When Cu<sub>2</sub>CdSnTe<sub>4</sub> [P1, no. 1] is calculated with DFT-HSE06 (remark: doubtful: it includes the strain energy of another functional's geometry), the energy relative to the ordered I-42m structure is 72.10 meV atom⁻¹.

When Li<sub>2</sub>HgSiSe<sub>4</sub> [C2, no. 5] is calculated with HISS (remark: doubtful: it includes the strain energy of another functional's geometry), the energy relative to the ordered I-42m structure is -7.620 meV atom⁻¹.

We ran DFT-r2SCAN on Mg<sub>2</sub>CuGaSe<sub>4</sub> [C2, no. 5] and found that its energy relative to the ordered I-42m structure is -3.346 meV atom⁻¹.

When AgZn<sub>2</sub>GaS<sub>4</sub> [C2, no. 5] is calculated with N12-SX (remark: doubtful: it includes the strain energy of another functional's geometry), the energy relative to the ordered I-42m structure is 11.94 meV atom⁻¹.

We ran DFT-r2SCAN on MgGa<sub>2</sub>SiAs<sub>4</sub> [C2, no. 5] and found that its energy relative to the ordered I-42m structure is 22.82 meV atom⁻¹.